Computed values

WRbF₇ (space group R3m, no. 160) was studied in DFT-PBE, where its formation energy equals -2.76 eV per atom.
TiLa₂O₄ (space group I4/mmm, no. 139) was studied in DFT-r2SCAN, where its formation energy equals -3.34 eV per atom.
Within DFT-r2SCAN, B2 rubidium fluoride is found to have a formation energy of -2.82 eV per atom. In experiments on RbF (Fm-3m), the formation enthalpy is -557.7 kJ/mol (298 K).
LiGeBO₄ (space group I4̄, no. 82) was studied in DFT-HSE06, where its formation energy equals -2.18 eV per atom.
Within vdW-DF3-opt2, GeAs₂Te₄ (space group R3m, no. 160) is found to have a formation energy of -0.03 eV per atom.
Within DFT-r2SCAN, LiNaAs₂S₄ (space group P1, no. 1) is found to have a formation energy of -0.70 eV per atom.
Within DFT-r2SCAN, zinc-blende ZnSe (space group F-43m) is found to have a formation energy of -0.85 eV per atom. Measurements on it find a formation enthalpy of -164.54 kJ/mol (298 K).
MnCs₂O₃ (space group C2/c, no. 15) was studied in r²SCAN+U, where its formation energy equals -1.74 eV per atom.
Within DFT-r2SCAN, AlPd₁₀Fe (space group P3m1, no. 156) is found to have a formation energy of -0.26 eV per atom.
Within DFT-r2SCAN, BeVO2(AsO4) (space group Fdd2) is found to have a formation energy of -2.10 eV per atom.
CuPd₂Co₂ (space group P4₁2₁2, no. 92) was studied in DFT-r2SCAN, where its formation energy equals 0.04 eV per atom.
Mn₄La₅Si₄H₆ (space group I4/mmm, no. 139) was studied in DFT-r2SCAN, where its formation energy equals -0.71 eV per atom.
In₄Pt₅Th₂ (space group R3m, no. 160) was studied in DFT-r2SCAN, where its formation energy equals -0.93 eV per atom.
Within DFT-r2SCAN, ZrBeN₂ (space group I4̄2d, no. 122) is found to have a formation energy of -1.25 eV per atom.
Within DFT-r2SCAN, SrLiSb (space group F4̄3m, no. 216) is found to have a formation energy of -0.98 eV per atom.
Within DFT-r2SCAN, SnLu₂S₄ (space group Fd3̄m, no. 227) is found to have a formation energy of -1.73 eV per atom.
Within r²SCAN+U, CrInRb₂Cl₆ (space group Fm3̄m, no. 225) is found to have a formation energy of -1.68 eV per atom.
RbPt4P (space group P4/mmm) was studied in DFT-r2SCAN, where its formation energy equals -0.21 eV per atom.
SnCeSe₄ (space group Imm2, no. 44) was studied in r²SCAN+rVV10, where its formation energy equals -1.10 eV per atom.
Within DFT-r2SCAN, Hf2Ni3Be14 (space group R-3m) is found to have a formation energy of -0.32 eV per atom.
ZrLiNF₂ (space group R3m, no. 160) was studied in rev-vdW-DF2, where its formation energy equals -2.57 eV per atom.
Within r²SCAN+rVV10, KTaCl6 (space group P312) is found to have a formation energy of -1.82 eV per atom.
lithium carbonate (space group C2, no. 5) was studied in r²SCAN+rVV10, where its formation energy equals -2.05 eV per atom. Measurements on Li2CO3 (C2/c) find a formation enthalpy of -1215.9 kJ/mol (298 K).
Within DFT-r2SCAN, Rh2Ge3Te3 (space group R-3) is found to have a formation energy of -0.42 eV per atom.